Mg4TeSe2S in P-4m2, Ni-on-Mg substitution (Ni_Mg), at (0, 0.5, 0.15), Wyckoff 2g, synthesis conditions most conducive to this defect by r2SCAN+rVV10 with HSE06 band edges -> E_form (EF at midgap) 1.01 eV
(100) MgCu2-type ZrW2 surface, Zr termination above 2 W by r2SCAN -> work function Φ 3.57 eV